DFT results

elementary step C2H6* + * → C2H5* + H* on Ru(0001) | optB88-vdW//rev-vdW-DF2 (remark: the same calculation in rev-vdW-DF2 missed its lab check) | transition-state energy relative to the adsorbed reactant 0.70 eV | saddle-point energy with respect to the gaseous reactant 0.38 eV
Mo(CH3NCH2)* → Mo* + CH3NCH2* on the Mo(321) surface | optB88-vdW//rev-vdW-DF2 (remark: the same calculation in rev-vdW-DF2 missed its lab check; an earlier saddle may be higher) | transition-state energy relative to the adsorbed reactant 0.28 eV
the reaction CFO* → CO* + F* on Rh(111) | RPBE//rev-vdW-DF2 (remark: the saddle is mainly another motion than the bond's breaking) | transition-state energy relative to the adsorbed reactant 0.14 eV
SiI3OC(CH3)(CHC(CH3)(O))_ad → acac_ad + SiI3_ad on NiSi2(111) (Si termination), acac: acetylacetonate | r2SCAN+rVV10//rev-vdW-DF2 (remark: the same calculation in rev-vdW-DF2 missed its lab check; a lower, chelated state may have been missed; only an estimate, as no saddle converged) | transition-state energy relative to the adsorbed reactant 0.83 eV